DFT results

* monoclinic GeSSe (C2, monoclinic): LDA (remark: doubtful) DOS within ~0.4 eV of E_F 0.276 states/eV per atom
* HfS₂ (hafnium disulphide), 2D sheet, -1.5% in-plane biaxial strain: r²SCAN ionization potential 6.62 eV